We ran HSE06 on the aluminum–tungsten complex (Al$_{\mathrm{Zr}}$–W$_{\mathrm{Hf}}$) in ordered Hf$_{0.5}$Zr$_{0.5}$O$_2$ in No. 7 (polar orthorhombic phase, Hf and Zr in alternate (001) planes, charge -1, spin 1, about C1 symmetry, nucleus: O with 1 W at 2.03 Å, 1 Hf at 2.12 Å and 1 Zr at 2.16 Å, 2.03 Å from the atom with the most spin) and found that its isotropic hyperfine interaction with the oxygen-17 nucleus is 2.10 MHz, its ¹⁷O anisotropic HFCC A$_{aniso}$ (A∥ = A$_{iso}$ + 2A_aniso) is 2.42 MHz, its eQV_zz/h at the ¹⁷O nucleus is 2.78 MHz, its asymmetry parameter η is 0.83, its integrated spin magnetization in the atom's Voronoi volume is 0.077 electrons and its PAW-sphere s spin population of the atom is -0.001 electrons.
We ran DD-PBE0 on HSE06 geometries on Sc on Hf's site next to Sc on Hf's site in monoclinic HfO2 in P21/c (charge -1, spin 1/2, about C1 symmetry, nucleus: O with 2 Hf at 2.03 to 2.11 Å and 1 Sc at 2.06 Å, 2.81 Å from the atom with the most spin) (remark: this charge is never the stable one) and found that its isotropic hyperfine interaction with the oxygen-17 nucleus is -6.84 MHz, its ¹⁷O anisotropic HFCC A$_{aniso}$ (A∥ = A$_{iso}$ + 2A_aniso) is -7.02 MHz, its eQV_zz/h at the ¹⁷O nucleus is -0.87 MHz and its integrated spin magnetization in the atom's Voronoi volume is 0.040 electrons.